Task: estimate the GGA-PBEsol result for a substitutional Co impurity at the Si site (Co_{Si}) (site 2 of 3) in Si5C (I-4m2, No. 119) (site fraction 1/45).
Answer: ΔE_sub -0.17 eV